Compound, Symmetry, System, Theory, Remark, Result
initially unpassivated NiAl(110) with hydrogen adsorbed to an areal density of 1.1 atoms/nm², -, surface area of 0.92 nm² per cell, r2SCAN+rVV10, from a provisional projection, "baseline mean ICOHP per surviving Al–Ni back bond, prior to modification, surface Al that goes on to bond 1 added H -1.42 eV; average Al-Ni back-bond ICOHP after surface modification (unbroken bonds, surface Al with 1 added H) -1.33 eV"
Ga(NEt2)3 adsorbed on α-cristobalite SiO2(101) with 4.9 single silanols per nm², -, "molecular adsorption, coverage 0.61 nm⁻²", ωB97M-V//r2SCAN+rVV10, "the same calculation in r2SCAN+rVV10 missed its lab check; counts from the monomer, though the vapour can be largely dimers; at best metastable, as a reacted form is lower in r2SCAN+rVV10", "adsorption energy, negative when adsorption is favourable -1.33 eV"
"Si(001)/SiO2 interface, model 2", -, "Si dangling bond (backed by three Si, a centre of the Pb family) near the interface, 1.1 Å into the Si from interface 1, total charge 0, reaction: Si• + H2 → Si-H + H", DFT (r2SCAN), "one path at one site in one model; the released atom ends up bonded, not free; only H's modes are counted; the same calculation in HSE06 missed its lab check", "zero-point energy correction to the forward activation energy, with hydrogen -0.103 eV; ZPE correction to Ea,fwd with D in place of H -0.073 eV; zero-point correction to the reverse barrier with hydrogen -0.178 eV; zero-point shift of the backward barrier, ²H -0.126 eV; ΔZPE of reaction for H 0.075 eV; ΔE_ZPE (reaction, D) 0.053 eV"
amorphous Si3N4 with 4.3 NH2 and 4.3 NH per nm², -, "reaction N-H* + Ru(EtCp)(NC4H4) → N-Ru(EtCp)* + pyrrole (Ru(EtCp)(NC4H4) = (ethylcyclopentadienyl)(pyrrolyl)ruthenium) at a full inhibitor layer of acetylacetone (enol) (bound by Hacac + NH2* → C5H7O2* + NH3; 3.4 per nm²), 1.16 nm² cell, gas at 10 Pa", transition-state theory on rev-vdW-DF2//r2SCAN+rVV10, "not checked against measurements; from a constrained structure, not a true saddle; its edge-sharing tetrahedra may be unusually reactive; one patch of a glass that a learned potential made; the slab has a lower form; with estimated vibrations", "activation energy of the reaction from the adsorbed state, from the local Arrhenius slope at 250 °C 5.79 eV; common logarithm of the forward reaction rate coefficient (per second, from the adsorbed state) at 250 °C -43.5; log10 of the reactive uptake coefficient at 250 °C -56.4"
low-density a-InGaZnO4 (ρ = 5.53 g/cm³), -, "O atom (bonded to 1 Ga and 2 Zn; 3.13 Å from the defect) at interstitial H (charge -1; as a hydroxyl; nearest metals Zn at 2.5 Å, Zn at 2.5 Å, Zn at 2.7 Å, Zn at 3.2 Å and Zn at 3.6 Å)", DFT (r2SCAN), "such values missed their lab check; a learned potential made the glass; it may ionize in a larger cell; metals trap two of the electrons, and in HSE06 such forms are almost never as stable as charge +1; includes a lasting rearrangement of the glass", ¹⁷O quadrupolar coupling constant C_Q 4.96 MHz; electric field gradient asymmetry parameter 0.31
zinc-blende Si0.5Ge0.5, -, "hydrogen-oxygen pair (H_i–O_i), an ordered alloy, charge -1, atom: Si with 1 H at 1.59 Å, 1 O at 1.64 Å and 3 Ge at 2.36 to 2.58 Å, 1.6 Å from the defect", r2SCAN ΔSCF, such values missed their lab check; one k-point can split like atoms by about 0.3 eV; the frozen core may make Si's shifts 10 to 20% too large; it gave Si-H's shift the wrong sign, Si 2p core-level shift relative to the perfect crystal -0.18 eV
conversion of the ring species cyclo[CH(CH2CH3)CH2CH2CH2CH2]* to cyclo[C(CH2CH3)CH2CH2CH2CH2]* with release of H* onto Mo(110), -, -, r2SCAN+rVV10//rev-vdW-DF2, not checked against measurements, ΔEr (each adsorbed species calculated separately) -0.40 eV
CH3Cl* → CH3* + Cl* step on the Si-terminated PtSi(011) slab (axes b < a < c), -, -, r2SCAN+rVV10//rev-vdW-DF2, the same calculation in rev-vdW-DF2 missed its lab check, activation energy (Ea) relative to the adsorbed reactant state 0.42 eV; TS energy vs. gas-phase reactant 0.00 eV
otherwise H-covered Si(110), -, "reaction Br* + H* → HBr(g) (recombinative desorption) at two bonded surface atoms (Si-Br and Si-H), 1.25 nm² cell", transition-state theory on rev-vdW-DF2//r2SCAN+rVV10, r2SCAN+rVV10 missed its lab check on barriers; the products lie above the transition state; the saddle may be that of another motion, "log10 of the rate coefficient for crossing the barrier, in s⁻¹, at 400 °C -5.9; log10 of the rate coefficient for crossing the barrier, in s⁻¹, at 600 °C -1.5; log10 of the rate coefficient for crossing the barrier, in s⁻¹, at 800 °C 1.3; log10 of the rate coefficient for crossing the barrier, in s⁻¹, at 1000 °C 3.2"
OH-terminated amorphous Ta2O5 (4.7 OH nm⁻²), -, "tricarbonyl(trimethylenemethane)ruthenium adsorbed on a full inhibitor layer of butanethiol (bound by BuSH + OH* → C4H9S* + H2O; 3.1 per nm²), A = 1.27 nm² per cell", r2SCAN+rVV10, one patch of a glass that a learned potential made; the slab has a lower form, minimum O(molecule)–H(inhibitor) distance 2.51 Å; height of the precursor Ru atom above the topmost heavy atom of the undisturbed layer 0.6 Å; Bader charge of the adsorbate -0.02 e
bare Co(0001), -, "reaction HfI4 → HfI3* + I*, 0.84 nm² cell, gas at 10 Pa", transition-state theory on r2SCAN+rVV10, "this method missed its lab check on sticking probabilities; the product can fall back, so it assumes a further step that takes 1 s", "log10 of the net rate per site in s⁻¹ at 150 °C, ignoring competing reactions -1.2; log10 of the net rate per site in s⁻¹ at 250 °C, ignoring competing reactions -1.0; log10 of the net rate per site in s⁻¹ at 350 °C, ignoring competing reactions -0.8; log10 of the net rate per site in s⁻¹ at 450 °C, ignoring competing reactions -0.7"
CuCl adsorbed on the Al-terminated θ-CuAl2(001) surface, -, -, rev-vdW-DF2, "some starts fell apart, so it may be short-lived", shortest copper-copper bond from adsorbate to surface 2.40 Å; smallest bond length between Cu of the adsorbate and Al of the surface 2.43 Å; smallest bond length between Cl of the adsorbate and Al of the surface 2.34 Å; internal Cu-Cl bond length of the adsorbate 2.32 Å
phosphosilicate glass with one P to eight Si (modelled as Si32P4O74), -, "one HF molecule, at one cell's bottleneck, in a ring of 6 Si, 2 P and 8 O atoms, centred 2.18 Å from the nearest atom of the undisturbed glass, closest contact H to O 1.66 Å", transition-state theory on r2SCAN+rVV10, not checked against measurements; the glass is a bond-switching model; may hold only below about 10^-1 Pa; uncertain by an order of magnitude or more; a real film may be far more permeable, log10 of that cell's dilute-gas permeability in mol/(m s Pa) at 25 °C -17.5
Si–Si bond cleavage by water in the Si cluster model SiH2(OH)-SiH3 in the aqueous phase, -, "model with 3 extra explicit waters, reacting directly in pure water without forming an adduct", ωB97M-V/C-PCM//B3LYP-D4, this method missed its lab check, Gibbs energy of activation at 25 °C taken as the largest increase from the reactants or any preceding minimum 110.2 kJ mol⁻¹; common logarithm of the transition-state theory (TST) rate per bond per second in pure water at 25 °C -6.5
the sublimation Ga2(mmp)2Cl4(s) → Ga2(mmp)2Cl4(g), -, "molecular crystal, space group P21/c, 2 formula units per primitive cell", rev-vdW-DF2, this method missed its lab check on differences between like compounds, ΔE_ZPE (gas minus crystal) -4.0 kJ mol⁻¹
amorphous Ga2O3, -, "O atom (bonded to 3 Ga; 3.39 Å from the defect) (the higher in coupling of 2 such) at an O vacancy (charge 0; the missing O was bonded to 3 Ga; nearest metals Ga at 1.7 Å, Ga at 1.9 Å, Ga at 3.1 Å, Ga at 3.2 Å and Ga at 3.7 Å)", DFT (r2SCAN), such values missed their lab check; a learned potential made the glass; includes a lasting rearrangement of the glass, ¹⁷O quadrupolar coupling constant C_Q 6.12 MHz; electric field gradient asymmetry parameter 0.23
amorphous ZrO2, -, "reaction Zr-O + H2 → Zr-H + H-O of one molecule with one Zr-O bond, lowest found in a search over such bonds", r2SCAN+rVV10, this method missed its lab check on reaction energies; a learned potential made the glass; the search is unsure in glasses with a metal; the attacked bond doesn't fully break; includes a lasting rearrangement of the glass, E(product) − E(empty glass) − E(free molecule) 0.39 eV
anatase titanium dioxide, #141, "missing titanium atom (VTi), charge-state-specific ground-state geometry", hybrid DFT (HSE06), an unsure charge correction; a doubtful state; the supercell may bias an open shell's anisotropy; not checked against measurements, "thermodynamic transition level (0/-4) relative to the valence band maximum, uniaxial stress along [100] giving +1% strain, energetically preferred orientation 1.848 eV"
amorphous indium gallium zinc oxide with an atomic ratio of In:Ga:Zn = 3:1:2, -, "In atom (neighbours O at 2.08, 2.09, 2.12, 2.19 and 2.33 Å; nearest metal Ga at 3.15 Å; 2.22 Å from the defect) at an O vacancy (charge +1; the missing O was bonded to 4 In; nearest metals In at 1.9 Å, In at 2.2 Å, In at 2.3 Å, In at 2.4 Å and Ga at 3.4 Å)", HSE06 on r2SCAN geometries, a learned potential made the glass; it may ionize in a larger cell, l = 0 component of the spin population in the atom's PAW augmentation sphere 0.004 electrons; p contribution to the atom's net spin in its projector augmented-wave (PAW) sphere 0.001 electrons; d-orbital spin population in the atom's PAW sphere 0.002 electrons
CH3COOH(aq) + Ge(OH)3(OSiH3)(aq) → Ge(OH)3(OC(O)(CH3))(aq) + SiH3(OH)(aq), -, "un-ionized molecules at 1 M in pure water, without explicit solvation", DLPNO-CCSD(T)/CBS//B3LYP-D4 plus ωB97M-V/SMD solvation, checked against only a few measurements, Gibbs free energy change for the reaction at 25 °C 14.3 kJ mol⁻¹
"dissociative electron ionisation of an isolated S3 molecule giving neutral S2, S⁺ and 2 outgoing electrons", -, parent molecule: trisulfur, PBE0-D3(BJ)//ωB97X-D3(BJ), not checked against measurements, thermodynamic threshold (T = 0 K) 12.97 eV
4H-SiC, P63mc, "Al on Si's site next to interstitial C, 4H polytype, charge 0, Cs symmetry", RPBE at r2SCAN's lattice, -, bond length r(C–C) in the defect center 1.299 Å
Si2Br6(s), -, 1 formula unit per primitive cell of the C2/m molecular crystal, r2SCAN+rVV10//rev-vdW-DF2, the same calculation in rev-vdW-DF2 missed its lab check on differences between like compounds; melting and decomposition are ignored, log10 of the vapor pressure in Pa at 25 °C 0.8; log10 of the vapor pressure in Pa at 75 °C 2.8; log10 of the vapor pressure in Pa at 125 °C 4.2; T_sub(P_vap = 1 Torr) 329 K
gaseous Mo(OMe)3⁺, -, "singlet, cation of: trimethoxomolybdenum", r2SCAN-D4//ωB97X-D3(BJ), a ground state's spin is unsure, electronic energy of the triplet state with respect to the singlet state -0.05 eV
the gas-phase dissociation GeCl2(NH2) → GeCl2 + NH2, -, -, ωB97M-V//ωB97X-D3(BJ), not checked against measurements, dissociation energy at 0 K 1.57 eV
an O vacancy in amorphous Ga-Zn oxide (Ga:Zn = 1:2), -, 156-atom sample no. 2, DFT (r2SCAN), a learned potential made the glass; not checked against measurements; the RPA puts such levels lower in energy; corrected for the glass's own relaxation, EC − ε(+2/0) with each charge state at its lowest-energy site -0.34 eV
NbPtSi, #62, "structure optimized with r2SCAN, axes chosen so that c > a > b", DFT (PBEsol), -, average Fermi velocity 3.11 ×10⁵ m/s
Sr-substituted polar orthorhombic Hf0.5Zr0.5O2 with Sr on 3.12% of cation sites and 1.56% of the O sites vacant to compensate it, -, "zero stress, one Zr16Hf15SrO63 special quasirandom structure (SQS)", DFT-LDA, not checked against measurements, calculated E_gap (counting any defect levels) 3.6 eV
"W (110), bare", -, "reaction Hf(OtBu)4 → Hf(OtBu)3* + OtBu* (Hf(OtBu)4 = tetrakis(tert-butoxo)hafnium) at a full inhibitor layer of butanal (bound by butanal → C4H7O* + ½ H2; 4.0 per nm²), surface cell area 1.48 nm², p = 10 Pa", transition-state theory on r2SCAN+rVV10, "not checked against measurements; from a constrained structure, not a true saddle; the final products' energy is unknown; with estimated vibrations", "log10 of the net rate per site in s⁻¹ at 150 °C, ignoring competing reactions -62.2; log10 of the net rate per site in s⁻¹ at 250 °C, ignoring competing reactions -51.7; log10 of the net rate per site in s⁻¹ at 350 °C, ignoring competing reactions -44.5"
splitting of Si(CH3)3–OSiH3 (a cluster mimicking low-k organosilica) at the Si–O bond by HF and H3O⁺ acting together in water, -, "with 3 extra waters treated explicitly, 1 mol L⁻¹ preassembled etchant, direct pathway involving no adduct", ωB97M-V/C-PCM//B3LYP-D4, this method missed its lab check; the change with temperature is unreliable, log10 of the per-bond transition state theory rate in s⁻¹ at 80 °C with 1 M preformed etchant complex -0.5
"HCl adsorbate on a fluorinated m-HfO2(-111) slab, 18.3 F atoms/nm²", -, "molecular adsorption, coverage 0.76 nm⁻²", HSE06-D3//r2SCAN+rVV10, "not checked against measurements; the surface is metastable, as it has a lower form; a bond of the surface opens", "adsorption energy, negative when adsorption is favourable -0.42 eV"
gas-phase reaction SiEtCl3 → SiEtCl2 + Cl, -, -, CCSD(T)//PBE0-D3(BJ), -, BDE at 298 K 463.8 kJ mol⁻¹